Relaxed structures from a DFT study of Ti substituting for Al at the Σ11 (113)[1-10] symmetric tilt grain boundary in L12 Al3Sc

They can include metastable forms and reference structures, such as a clean host or a free molecule. Learned potentials proposed many of the starting structures, and made any amorphous part.

A periodic cell (Al131Sc44Ti), relaxed in r2SCAN with the first 24 atoms held:
176
Lattice="11.5587 0 0 -2.8897 9.5839 0 0 0 27.6791" pbc="T T T"
Al 4.335 4.705 0
Al 10.114 4.705 0
Sc 1.445 4.833 0
Sc 7.224 4.833 0
Al 0.033 9.565 0
Al 2.856 9.565 0
Al 5.812 9.565 0
Al 8.636 9.565 0
Al -0.01 2.573 1.354
Al 2.9 2.573 1.354
Al 5.769 2.573 1.354
Al 8.679 2.573 1.354
Al 1.445 7.404 1.386
Al 7.224 7.404 1.386
Sc -1.445 7.397 1.471
Sc 4.335 7.397 1.471
Sc -1.445 7.397 26.208
Sc 4.335 7.397 26.208
Al -0.01 2.573 26.325
Al 2.9 2.573 26.325
Al 5.769 2.573 26.325
Al 8.679 2.573 26.325
Al 1.445 7.404 26.293
Al 7.224 7.404 26.293
Sc 4.334 0.412 2.613
Sc 10.114 0.412 2.615
Al 1.446 0.466 2.555
Al 7.224 0.466 2.556
Al 0.009 5.19 2.551
Al 2.883 5.19 2.551
Al 5.788 5.19 2.551
Al 8.662 5.19 2.55
Sc 1.445 3.047 3.832
Al 4.336 3.049 3.806
Sc 7.226 3.048 3.83
Al 10.115 3.049 3.807
Al 0.004 7.845 3.85
Al 2.888 7.846 3.85
Al 5.782 7.845 3.85
Al 8.667 7.845 3.851
Sc -1.443 5.661 5.033
Al 1.446 5.668 5.046
Sc 4.336 5.659 5.035
Al 7.226 5.667 5.047
Al 0.003 0.876 5.067
Al 2.888 0.876 5.066
Al 5.784 0.876 5.064
Al 8.666 0.876 5.066
Al -0.001 3.493 6.301
Al 2.893 3.491 6.295
Al 5.78 3.492 6.295
Al 8.672 3.493 6.301
Al -1.444 8.275 6.31
Sc 1.446 8.281 6.302
Al 4.337 8.277 6.308
Sc 7.226 8.28 6.301
Sc 1.448 1.312 7.534
Al 4.336 1.315 7.523
Sc 7.225 1.313 7.534
Al 10.115 1.314 7.527
Al -0.003 6.098 7.529
Al 2.893 6.098 7.526
Al 5.781 6.096 7.526
Al 8.673 6.097 7.529
Al 1.45 3.924 8.789
Sc 4.336 3.931 8.771
Al 7.223 3.924 8.788
Sc 10.116 3.929 8.794
Al 0.004 8.713 8.768
Al 2.888 8.716 8.765
Al 5.787 8.716 8.765
Al 8.667 8.713 8.768
Al 0 1.742 9.983
Al 8.674 1.742 9.983
Al 2.884 1.755 9.99
Al 5.788 1.755 9.988
Al -1.444 6.54 10.023
Sc 1.448 6.541 9.99
Al 4.337 6.532 10.02
Sc 7.224 6.54 9.994
Sc -1.446 9.178 11.217
Sc 4.339 9.179 11.211
Al 0.017 4.397 11.271
Al 2.925 4.403 11.33
Al 5.746 4.404 11.332
Al 8.658 4.399 11.272
Al 1.454 9.101 11.286
Al 7.218 9.105 11.301
Sc 4.337 2.141 12.372
Sc 10.119 2.194 12.369
Al 1.452 2.182 12.451
Al 7.225 2.178 12.451
Al -0.006 7.014 12.482
Al 2.94 6.956 12.5
Al 5.736 6.958 12.502
Al 8.674 7.014 12.484
Al 0.026 0.01 13.84
Al 8.639 0.005 13.837
Sc 1.401 4.764 13.839
Sc 7.269 4.765 13.838
Al -1.445 4.886 13.837
Ti 4.335 4.858 13.838
Al -0.049 9.574 13.837
Al 2.938 9.572 13.839
Al 1.441 2.179 15.223
Al 7.214 2.178 15.225
Al -0.01 7.013 15.195
Al 2.938 6.956 15.177
Al 5.733 6.958 15.175
Al 8.672 7.014 15.193
Sc 4.327 2.14 15.306
Sc 10.107 2.194 15.308
Al 2.919 4.403 16.346
Al 5.742 4.404 16.344
Al 0.013 4.396 16.406
Al 8.653 4.399 16.405
Al 1.45 9.1 16.39
Al 7.213 9.104 16.373
Sc -1.45 9.178 16.459
Sc 4.335 9.18 16.466
Al -0.006 1.742 17.692
Al 8.67 1.74 17.696
Al 2.879 1.754 17.688
Al 5.782 1.755 17.689
Al -1.448 6.539 17.654
Sc 1.445 6.54 17.687
Al 4.333 6.533 17.657
Sc 7.22 6.539 17.683
Al 1.446 3.924 18.889
Sc 4.331 3.931 18.906
Al 7.218 3.924 18.888
Sc 10.112 3.929 18.884
Al -0.002 8.712 18.91
Al 2.883 8.716 18.912
Al 5.782 8.715 18.912
Al 8.663 8.712 18.909
Sc 1.444 1.312 20.144
Sc 7.221 1.313 20.144
Al -0.007 6.098 20.148
Al 8.669 6.096 20.149
Al 4.332 1.315 20.155
Al 10.111 1.313 20.151
Al 2.889 6.097 20.152
Al 5.778 6.095 20.151
Al -0.004 3.493 21.377
Al 2.889 3.492 21.383
Al 5.776 3.491 21.383
Al 8.669 3.492 21.377
Al -1.448 8.274 21.367
Sc 1.442 8.281 21.376
Al 4.333 8.276 21.369
Sc 7.222 8.279 21.377
Al 0.002 0.875 22.611
Al 2.886 0.876 22.613
Al 5.782 0.875 22.614
Al 8.664 0.876 22.613
Sc -1.447 5.66 22.645
Al 1.442 5.667 22.633
Sc 4.332 5.66 22.643
Al 7.223 5.666 22.631
Sc 1.443 3.047 23.847
Sc 7.224 3.048 23.848
Al 0.001 7.846 23.828
Al 2.886 7.845 23.829
Al 5.78 7.846 23.828
Al 8.666 7.845 23.828
Al 4.333 3.048 23.873
Al 10.113 3.048 23.872
Sc 4.334 0.411 25.066
Sc 10.114 0.412 25.064
Al 1.445 0.467 25.125
Al 7.223 0.466 25.123
Al 0.007 5.189 25.127
Al 2.879 5.191 25.128
Al 5.787 5.189 25.128
Al 8.659 5.19 25.128

A periodic cell (Al131Sc44Ti), relaxed in r2SCAN with the first 24 atoms held:
176
Lattice="11.5587 0 0 -2.8897 9.5839 0 0 0 27.6791" pbc="T T T"
Al 4.335 4.705 0
Al 10.114 4.705 0
Sc 1.445 4.833 0
Sc 7.224 4.833 0
Al 0.033 9.565 0
Al 2.856 9.565 0
Al 5.812 9.565 0
Al 8.636 9.565 0
Al -0.01 2.573 1.354
Al 2.9 2.573 1.354
Al 5.769 2.573 1.354
Al 8.679 2.573 1.354
Al 1.445 7.404 1.386
Al 7.224 7.404 1.386
Sc -1.445 7.397 1.471
Sc 4.335 7.397 1.471
Sc -1.445 7.397 26.208
Sc 4.335 7.397 26.208
Al -0.01 2.573 26.325
Al 2.9 2.573 26.325
Al 5.769 2.573 26.325
Al 8.679 2.573 26.325
Al 1.445 7.404 26.293
Al 7.224 7.404 26.293
Sc 4.334 0.414 2.614
Sc 10.114 0.413 2.615
Al 1.445 0.466 2.559
Al 7.224 0.467 2.56
Al 0.008 5.192 2.554
Al 2.883 5.191 2.555
Al 5.788 5.192 2.555
Al 8.662 5.193 2.554
Sc 1.446 3.051 3.833
Al 4.335 3.053 3.812
Sc 7.225 3.053 3.836
Al 10.114 3.053 3.81
Al 0.002 7.849 3.853
Al 2.888 7.849 3.853
Al 5.783 7.85 3.854
Al 8.666 7.851 3.855
Sc -1.445 5.67 5.042
Sc 4.337 5.67 5.044
Al 0.004 0.88 5.069
Al 2.888 0.881 5.068
Al 5.781 0.883 5.067
Al 8.666 0.881 5.071
Al 1.446 5.671 5.05
Al 7.225 5.674 5.052
Al -0.001 3.499 6.303
Al 2.893 3.498 6.301
Al 5.779 3.499 6.304
Al 8.671 3.501 6.306
Al -1.449 8.284 6.321
Sc 1.446 8.287 6.304
Al 4.34 8.282 6.323
Sc 7.224 8.293 6.314
Sc 1.444 1.318 7.532
Al 4.335 1.324 7.52
Sc 7.226 1.316 7.533
Al 10.114 1.327 7.534
Al 0.002 6.103 7.529
Al 2.889 6.1 7.531
Al 5.777 6.112 7.54
Al 8.672 6.116 7.538
Al 1.443 3.921 8.791
Sc 4.335 3.939 8.796
Al 7.227 3.918 8.792
Sc 10.114 3.95 8.791
Al -0.001 8.72 8.764
Al 2.891 8.719 8.765
Al 5.823 8.75 8.84
Al 8.627 8.75 8.841
Al -0.031 1.715 10.014
Al 8.701 1.715 10.014
Al 2.886 1.754 9.978
Al 5.787 1.754 9.977
Al -1.446 6.548 10.031
Sc 1.446 6.54 9.997
Al 4.337 6.541 10.04
Sc 7.223 6.523 10.004
Sc -1.387 9.171 11.229
Sc 4.277 9.172 11.227
Al 0.023 4.401 11.264
Al 2.888 4.396 11.279
Al 5.777 4.402 11.294
Al 8.656 4.407 11.28
Al 1.446 9.121 11.264
Ti 7.221 9.185 11.416
Al 1.454 2.183 12.429
Sc 4.338 2.183 12.366
Al 7.227 2.175 12.437
Sc 10.12 2.291 12.431
Al 0 7.002 12.486
Al 2.894 6.995 12.486
Al 5.787 7.027 12.476
Al 8.659 7.031 12.476
Al 2.865 0.021 13.84
Al 5.8 0.019 13.843
Sc 1.441 4.743 13.832
Sc 7.227 4.716 13.847
Al -1.449 4.909 13.841
Al 4.338 4.883 13.829
Al -2.851 9.555 13.835
Al 5.74 9.552 13.835
Al 1.434 2.168 15.203
Al 7.221 2.159 15.209
Al -0.008 6.997 15.19
Al 2.896 6.995 15.189
Al 5.765 6.971 15.203
Al 8.678 6.975 15.206
Sc 4.327 2.185 15.317
Sc 10.108 2.179 15.33
Al 0.004 4.383 16.396
Al 2.874 4.384 16.392
Al 5.787 4.379 16.393
Al 8.663 4.382 16.399
Al 1.443 9.108 16.39
Al 7.221 9.108 16.394
Sc -1.453 9.164 16.441
Sc 4.339 9.162 16.444
Al 4.331 6.525 17.646
Al 0.001 1.734 17.694
Al 2.881 1.73 17.691
Al 5.78 1.728 17.691
Al 8.664 1.729 17.697
Al -1.445 6.529 17.65
Sc 1.442 6.527 17.676
Sc 7.223 6.524 17.681
Al 1.441 3.912 18.89
Sc 4.332 3.915 18.875
Al 7.223 3.911 18.892
Sc 10.111 3.918 18.884
Al -0.002 8.703 18.901
Al 2.886 8.703 18.901
Al 5.781 8.702 18.905
Al 8.664 8.704 18.906
Sc 1.444 1.299 20.146
Al 4.332 1.306 20.148
Sc 7.223 1.298 20.145
Al -0.003 6.087 20.144
Al 2.889 6.085 20.143
Al 5.776 6.085 20.143
Al 8.669 6.087 20.145
Al 10.113 1.306 20.153
Al -0.002 3.485 21.375
Al 2.889 3.486 21.374
Al 5.776 3.485 21.373
Al 8.669 3.484 21.376
Al -1.446 8.265 21.365
Sc 1.444 8.272 21.37
Al 4.333 8.265 21.365
Sc 7.222 8.272 21.372
Al 0.002 0.868 22.61
Al 2.886 0.869 22.609
Al 5.781 0.869 22.609
Al 8.666 0.869 22.61
Sc -1.446 5.655 22.637
Al 1.444 5.66 22.629
Sc 4.333 5.654 22.636
Al 7.223 5.66 22.63
Sc 1.445 3.043 23.843
Sc 7.223 3.044 23.844
Al 0.002 7.84 23.826
Al 2.887 7.839 23.826
Al 5.781 7.84 23.826
Al 8.666 7.839 23.826
Al 4.334 3.046 23.869
Al 10.113 3.045 23.869
Sc 4.334 0.409 25.062
Sc 10.114 0.409 25.062
Al 1.444 0.464 25.121
Al 7.224 0.464 25.121
Al 0.008 5.188 25.124
Al 2.88 5.189 25.125
Al 5.787 5.187 25.125
Al 8.66 5.189 25.125

A periodic cell (Al131Sc44Ti), relaxed in r2SCAN with the first 24 atoms held:
176
Lattice="11.5587 0 0 -2.8897 9.5839 0 0 0 27.6791" pbc="T T T"
Al 4.335 4.705 0
Al 10.114 4.705 0
Sc 1.445 4.833 0
Sc 7.224 4.833 0
Al 0.033 9.565 0
Al 2.856 9.565 0
Al 5.812 9.565 0
Al 8.636 9.565 0
Al -0.01 2.573 1.354
Al 2.9 2.573 1.354
Al 5.769 2.573 1.354
Al 8.679 2.573 1.354
Al 1.445 7.404 1.386
Al 7.224 7.404 1.386
Sc -1.445 7.397 1.471
Sc 4.335 7.397 1.471
Sc -1.445 7.397 26.208
Sc 4.335 7.397 26.208
Al -0.01 2.573 26.325
Al 2.9 2.573 26.325
Al 5.769 2.573 26.325
Al 8.679 2.573 26.325
Al 1.445 7.404 26.293
Al 7.224 7.404 26.293
Sc 4.334 0.412 2.615
Sc 10.113 0.412 2.615
Al 1.445 0.465 2.558
Al 7.224 0.466 2.557
Al 0.008 5.189 2.553
Al 2.883 5.189 2.553
Al 5.788 5.189 2.554
Al 8.662 5.19 2.554
Sc 1.446 3.048 3.834
Al 4.336 3.049 3.809
Sc 7.226 3.048 3.833
Al 10.115 3.049 3.81
Al 0.002 7.845 3.852
Al 2.888 7.845 3.852
Al 5.782 7.844 3.853
Al 8.666 7.845 3.852
Sc -1.445 5.661 5.041
Al 1.445 5.667 5.048
Sc 4.334 5.66 5.038
Al 0.004 0.875 5.068
Al 2.886 0.875 5.066
Al 5.784 0.875 5.067
Al 8.666 0.874 5.069
Al 7.223 5.666 5.051
Al -0.001 3.494 6.301
Al 2.891 3.494 6.305
Al 5.779 3.492 6.302
Al 8.67 3.492 6.305
Al -1.444 8.275 6.313
Sc 1.444 8.282 6.303
Al 4.334 8.273 6.313
Sc 7.223 8.28 6.309
Sc 1.445 1.31 7.531
Al 4.334 1.316 7.525
Sc 7.226 1.304 7.536
Al 10.116 1.318 7.524
Al -0.001 6.097 7.534
Al 2.891 6.097 7.533
Al 5.777 6.092 7.53
Al 8.669 6.094 7.534
Al 1.445 3.927 8.783
Sc 4.334 3.929 8.8
Al 7.225 3.922 8.785
Sc 10.115 3.928 8.799
Al 0.005 8.716 8.765
Al 2.883 8.712 8.769
Al 5.781 8.71 8.772
Al 8.658 8.714 8.774
Al 5.783 1.744 9.987
Al 8.676 1.731 9.99
Al 0.009 1.753 9.979
Al 2.886 1.757 9.994
Al -1.452 6.529 10.029
Sc 1.442 6.545 10.01
Al 4.332 6.54 10.021
Sc 7.219 6.534 9.99
Sc -1.43 9.171 11.201
Sc 4.329 9.171 11.213
Al 0.016 4.393 11.282
Al 2.876 4.399 11.286
Al 5.792 4.398 11.278
Al 8.665 4.403 11.287
Al 1.453 9.134 11.288
Al 7.247 9.127 11.329
Sc 4.356 2.21 12.369
Sc 10.114 2.2 12.375
Al 1.438 2.155 12.466
Al 7.223 2.17 12.452
Al -0.018 7.023 12.486
Al 2.903 7.021 12.486
Al 5.776 7.014 12.481
Al 8.682 7.014 12.49
Al 5.834 0.018 13.839
Al 8.671 0.037 13.838
Al 2.851 0.065 13.838
Sc 7.21 4.727 13.838
Sc 1.439 4.79 13.839
Al -1.456 4.881 13.837
Al 4.33 4.891 13.837
Ti -2.855 9.53 13.839
Al 1.427 2.156 15.211
Al 7.213 2.17 15.223
Al -0.021 7.024 15.189
Al 2.901 7.021 15.191
Al 5.774 7.015 15.196
Al 8.678 7.016 15.188
Sc 4.346 2.212 15.308
Sc 10.104 2.202 15.303
Al 7.243 9.127 16.348
Al 0.013 4.393 16.395
Al 2.871 4.401 16.392
Al 5.789 4.398 16.399
Al 8.659 4.405 16.39
Al 1.45 9.135 16.388
Sc -1.432 9.172 16.475
Sc 4.324 9.172 16.465
Al -1.455 6.531 17.648
Al 5.777 1.746 17.689
Al 8.671 1.732 17.688
Al 0.005 1.754 17.698
Al 2.881 1.757 17.685
Sc 1.439 6.545 17.667
Al 4.328 6.541 17.656
Sc 7.215 6.535 17.687
Al 1.441 3.927 18.894
Sc 4.331 3.93 18.878
Al 7.221 3.924 18.892
Sc 10.111 3.929 18.879
Al 0.002 8.717 18.912
Al 2.879 8.714 18.909
Al 5.777 8.71 18.905
Al 8.654 8.715 18.904
Sc 1.442 1.312 20.147
Sc 7.223 1.306 20.142
Al -0.004 6.097 20.144
Al 2.888 6.097 20.145
Al 5.773 6.093 20.148
Al 8.666 6.095 20.144
Al 4.331 1.317 20.154
Al 10.113 1.319 20.155
Al -0.004 3.495 21.377
Al 2.888 3.495 21.373
Al 5.776 3.493 21.376
Al 8.668 3.493 21.373
Al -1.447 8.275 21.365
Sc 1.441 8.282 21.375
Al 4.331 8.273 21.365
Sc 7.22 8.281 21.369
Al 0.002 0.875 22.61
Al 2.886 0.876 22.613
Al 5.782 0.875 22.611
Al 8.665 0.876 22.61
Sc -1.448 5.662 22.637
Al 1.443 5.667 22.63
Sc 4.331 5.661 22.641
Al 7.221 5.666 22.627
Sc 1.444 3.048 23.844
Sc 7.224 3.048 23.845
Al 0 7.846 23.826
Al 2.886 7.845 23.827
Al 5.78 7.845 23.825
Al 8.665 7.845 23.826
Al 4.335 3.048 23.869
Al 10.114 3.05 23.868
Sc 4.334 0.411 25.064
Sc 10.113 0.412 25.063
Al 1.444 0.466 25.122
Al 7.224 0.466 25.122
Al 0.007 5.189 25.125
Al 2.88 5.191 25.126
Al 5.786 5.189 25.125
Al 8.66 5.191 25.125

A periodic cell (Al131Sc44Ti), relaxed in r2SCAN with the first 24 atoms held:
176
Lattice="11.5587 0 0 -2.8897 9.5839 0 0 0 27.6791" pbc="T T T"
Al 4.335 4.705 0
Al 10.114 4.705 0
Sc 1.445 4.833 0
Sc 7.224 4.833 0
Al 0.033 9.565 0
Al 2.856 9.565 0
Al 5.812 9.565 0
Al 8.636 9.565 0
Al -0.01 2.573 1.354
Al 2.9 2.573 1.354
Al 5.769 2.573 1.354
Al 8.679 2.573 1.354
Al 1.445 7.404 1.386
Al 7.224 7.404 1.386
Sc -1.445 7.397 1.471
Sc 4.335 7.397 1.471
Sc -1.445 7.397 26.208
Sc 4.335 7.397 26.208
Al -0.01 2.573 26.325
Al 2.9 2.573 26.325
Al 5.769 2.573 26.325
Al 8.679 2.573 26.325
Al 1.445 7.404 26.293
Al 7.224 7.404 26.293
Sc 4.337 0.414 2.614
Sc 10.117 0.414 2.616
Al 1.448 0.467 2.559
Al 7.227 0.467 2.557
Al 0.012 5.192 2.553
Al 2.885 5.193 2.555
Al 5.79 5.192 2.555
Al 8.665 5.192 2.553
Sc 1.45 3.052 3.835
Al 4.34 3.054 3.809
Sc 7.23 3.051 3.832
Al 10.12 3.053 3.809
Al 0.008 7.848 3.85
Al 2.892 7.849 3.851
Al 5.787 7.847 3.851
Al 8.671 7.849 3.853
Sc -1.434 5.667 5.038
Al 1.453 5.674 5.048
Sc 4.342 5.667 5.044
Al 0.01 0.88 5.067
Al 2.895 0.882 5.069
Al 5.787 0.883 5.063
Al 8.673 0.881 5.068
Al 7.233 5.67 5.051
Al 0.008 3.501 6.304
Al 2.902 3.501 6.304
Al 5.787 3.5 6.301
Al 8.679 3.501 6.3
Al -1.434 8.282 6.312
Sc 1.455 8.289 6.304
Al 4.344 8.284 6.306
Sc 7.234 8.286 6.306
Sc 1.456 1.321 7.536
Al 4.345 1.329 7.518
Sc 7.232 1.317 7.527
Al 10.123 1.326 7.524
Al 0.012 6.105 7.53
Al 2.91 6.11 7.539
Al 5.787 6.105 7.538
Al 8.686 6.101 7.527
Al 1.462 3.933 8.798
Sc 4.345 3.941 8.797
Al 7.239 3.931 8.782
Sc 10.13 3.943 8.796
Al 0.017 8.735 8.774
Al 2.9 8.731 8.763
Al 5.792 8.715 8.766
Al 8.678 8.726 8.77
Al 0.007 1.75 9.98
Al 2.9 1.756 9.989
Al 5.781 1.761 9.979
Al 8.684 1.762 9.972
Sc 7.251 6.542 9.991
Al -1.427 6.553 10.032
Sc 1.457 6.562 9.978
Al 4.323 6.562 10.104
Sc -1.45 9.192 11.215
Sc 4.355 9.219 11.203
Al 0.029 4.415 11.288
Al 5.802 4.405 11.277
Al 8.679 4.404 11.279
Al 2.909 4.48 11.328
Al 1.47 9.118 11.299
Al 7.241 9.123 11.276
Al 1.464 2.194 12.434
Sc 4.341 2.22 12.364
Al 7.234 2.205 12.444
Sc 10.128 2.192 12.365
Al 5.764 6.993 12.444
Al 0.037 7.013 12.473
Al 8.693 7.015 12.484
Ti 2.925 7.085 12.631
Al 0.032 0.015 13.833
Al 2.859 0.008 13.828
Al 8.617 0.013 13.805
Al 5.755 0.062 13.823
Sc 7.241 4.751 13.84
Al -1.441 4.887 13.836
Al 4.32 4.899 13.805
Sc 1.442 4.718 13.881
Al 5.744 6.997 15.141
Al 1.418 2.159 15.224
Al 7.195 2.173 15.206
Al 0.003 7.006 15.179
Al 8.675 7.005 15.188
Sc 4.306 2.187 15.307
Sc 10.092 2.188 15.307
Al 2.833 6.936 15.279
Al -0.008 4.39 16.401
Al 2.858 4.359 16.441
Al 5.756 4.394 16.374
Al 8.643 4.392 16.39
Al 1.419 9.118 16.417
Al 7.198 9.109 16.381
Sc -1.46 9.162 16.449
Sc 4.301 9.157 16.427
Al 4.311 6.524 17.646
Al -0.016 1.73 17.691
Al 2.873 1.728 17.699
Al 5.765 1.732 17.691
Al 8.645 1.728 17.682
Al -1.466 6.533 17.651
Sc 1.422 6.529 17.707
Sc 7.201 6.53 17.661
Al 1.433 3.908 18.902
Sc 4.328 3.915 18.896
Al 7.21 3.913 18.888
Sc 10.099 3.919 18.876
Al -0.015 8.707 18.912
Al 2.873 8.71 18.913
Al 5.76 8.703 18.893
Al 8.646 8.705 18.901
Sc 1.43 1.299 20.149
Sc 7.213 1.302 20.145
Al 10.101 1.306 20.147
Al 5.771 6.086 20.144
Al 8.659 6.089 20.14
Al 4.323 1.305 20.157
Al -0.016 6.085 20.154
Al 2.882 6.087 20.152
Al -0.014 3.484 21.378
Al 2.881 3.484 21.38
Al 5.769 3.484 21.379
Al 8.659 3.488 21.372
Al -1.458 8.266 21.368
Sc 1.433 8.272 21.378
Al 4.324 8.268 21.364
Sc 7.212 8.273 21.368
Al -0.005 0.868 22.611
Al 2.879 0.87 22.613
Al 5.775 0.87 22.613
Al 8.659 0.87 22.608
Sc -1.454 5.655 22.64
Al 1.437 5.659 22.633
Sc 4.328 5.655 22.637
Al 7.216 5.661 22.628
Sc 1.439 3.043 23.846
Sc 7.22 3.044 23.844
Al -0.003 7.84 23.828
Al 2.883 7.841 23.827
Al 5.777 7.84 23.826
Al 8.66 7.839 23.827
Al 4.33 3.044 23.87
Al 10.108 3.045 23.87
Sc 4.331 0.409 25.065
Sc 10.109 0.409 25.062
Al 1.44 0.464 25.123
Al 7.221 0.464 25.122
Al 0.005 5.187 25.125
Al 2.878 5.188 25.126
Al 5.784 5.187 25.124
Al 8.657 5.189 25.126

A periodic cell (Al131Sc44Ti), relaxed in r2SCAN with the first 24 atoms held:
176
Lattice="11.5587 0 0 -2.8897 9.5839 0 0 0 27.6791" pbc="T T T"
Al 4.335 4.705 0
Al 10.114 4.705 0
Sc 1.445 4.833 0
Sc 7.224 4.833 0
Al 0.033 9.565 0
Al 2.856 9.565 0
Al 5.812 9.565 0
Al 8.636 9.565 0
Al -0.01 2.573 1.354
Al 2.9 2.573 1.354
Al 5.769 2.573 1.354
Al 8.679 2.573 1.354
Al 1.445 7.404 1.386
Al 7.224 7.404 1.386
Sc -1.445 7.397 1.471
Sc 4.335 7.397 1.471
Sc -1.445 7.397 26.208
Sc 4.335 7.397 26.208
Al -0.01 2.573 26.325
Al 2.9 2.573 26.325
Al 5.769 2.573 26.325
Al 8.679 2.573 26.325
Al 1.445 7.404 26.293
Al 7.224 7.404 26.293
Sc 4.333 0.413 2.614
Sc 10.114 0.412 2.613
Al 1.445 0.466 2.562
Al 7.223 0.467 2.559
Al 0.008 5.191 2.555
Al 2.881 5.193 2.552
Al 5.788 5.192 2.553
Al 8.661 5.191 2.555
Al 10.114 3.049 3.811
Sc 1.446 3.053 3.834
Al 4.335 3.052 3.808
Sc 7.224 3.052 3.835
Al 0.003 7.847 3.853
Al 2.885 7.846 3.853
Al 5.784 7.844 3.852
Al 8.666 7.847 3.852
Sc -1.444 5.661 5.04
Sc 4.335 5.663 5.037
Al 0.004 0.876 5.066
Al 2.886 0.876 5.068
Al 5.781 0.877 5.068
Al 8.666 0.877 5.067
Al 1.449 5.668 5.062
Al 7.221 5.669 5.06
Al -0.004 3.49 6.302
Al 2.888 3.502 6.302
Al 5.78 3.504 6.301
Al 8.675 3.492 6.301
Al -1.445 8.277 6.308
Sc 1.444 8.281 6.306
Al 4.335 8.274 6.318
Sc 7.225 8.284 6.304
Sc 1.445 1.314 7.534
Al 4.337 1.3 7.528
Sc 7.224 1.319 7.529
Al 10.111 1.31 7.532
Al 0.003 6.094 7.526
Al 8.664 6.095 7.526
Al 2.929 6.114 7.594
Al 5.741 6.115 7.594
Al 1.446 3.922 8.793
Sc 4.333 3.881 8.779
Al 7.222 3.928 8.79
Sc 10.114 3.931 8.799
Al 0.004 8.721 8.766
Al 2.918 8.673 8.793
Al 5.751 8.675 8.792
Al 8.664 8.723 8.768
Al 0.001 1.742 9.986
Al 2.878 1.744 9.996
Al 5.782 1.742 9.987
Al 8.674 1.742 9.98
Al -1.445 6.537 10.034
Sc 1.389 6.537 10.009
Sc 7.278 6.539 10.009
Ti 4.333 6.534 10.115
Sc -1.446 9.17 11.228
Al 0.005 4.386 11.298
Al 2.884 4.419 11.27
Al 5.783 4.423 11.272
Al 8.665 4.391 11.3
Al 1.449 9.115 11.286
Al 7.221 9.119 11.278
Sc 4.336 9.227 11.261
Al 1.446 2.189 12.442
Sc 4.333 2.175 12.373
Al 7.225 2.217 12.448
Sc 10.116 2.179 12.373
Al -0.003 7.009 12.506
Al 2.893 6.989 12.459
Al 5.775 6.992 12.458
Al 8.671 7.012 12.504
Al 5.8 0.026 13.847
Al 8.647 0.027 13.847
Al 4.333 4.873 13.831
Al 0.039 0.017 13.854
Al 2.846 0.017 13.852
Sc 1.432 4.742 13.857
Sc 7.236 4.754 13.86
Al -1.445 4.875 13.855
Al 1.441 2.173 15.218
Al 7.219 2.18 15.219
Al -0.017 7.013 15.202
Al 2.896 7.006 15.171
Al 5.768 7.009 15.171
Al 8.684 7.016 15.202
Sc 4.329 2.184 15.314
Sc 10.109 2.192 15.316
Al 0.007 4.392 16.4
Al 2.884 4.392 16.396
Al 5.78 4.393 16.396
Al 8.659 4.395 16.401
Al 1.442 9.117 16.395
Al 7.222 9.12 16.393
Sc -1.446 9.177 16.469
Sc 4.331 9.172 16.451
Al 4.333 6.535 17.642
Al -0.001 1.742 17.697
Al 2.886 1.743 17.696
Al 5.781 1.743 17.693
Al 8.662 1.741 17.696
Al -1.446 6.536 17.653
Sc 1.447 6.536 17.672
Sc 7.219 6.537 17.67
Al 1.443 3.922 18.894
Sc 4.333 3.927 18.887
Al 7.222 3.921 18.893
Sc 10.112 3.925 18.883
Al 0.002 8.709 18.912
Al 2.886 8.71 18.905
Al 5.778 8.71 18.905
Al 8.663 8.709 18.911
Sc 1.444 1.306 20.147
Sc 7.222 1.306 20.146
Al -0.003 6.093 20.146
Al 2.89 6.093 20.146
Al 5.776 6.093 20.145
Al 8.669 6.093 20.146
Al 4.334 1.314 20.156
Al 10.112 1.313 20.154
Al -0.003 3.491 21.377
Al 2.89 3.492 21.378
Al 5.777 3.492 21.377
Al 8.67 3.491 21.377
Al -1.446 8.27 21.366
Sc 1.444 8.277 21.373
Al 4.333 8.27 21.366
Sc 7.222 8.278 21.373
Al 0.002 0.874 22.612
Al 2.887 0.874 22.612
Al 5.782 0.873 22.611
Al 8.666 0.873 22.611
Sc -1.446 5.659 22.641
Al 1.444 5.664 22.629
Sc 4.333 5.659 22.641
Al 7.224 5.665 22.63
Sc 1.444 3.047 23.845
Sc 7.224 3.047 23.844
Al 0.002 7.843 23.826
Al 2.887 7.843 23.827
Al 5.782 7.844 23.827
Al 8.665 7.843 23.827
Al 4.334 3.048 23.871
Al 10.114 3.047 23.87
Sc 4.335 0.411 25.064
Sc 10.114 0.411 25.064
Al 1.445 0.468 25.124
Al 7.224 0.466 25.123
Al 0.008 5.188 25.126
Al 2.88 5.189 25.127
Al 5.787 5.188 25.127
Al 8.66 5.19 25.127
